Calculated properties

MnIn2 [P4/mmm] / r²SCAN / enthalpy of formation: -0.1 eV/atom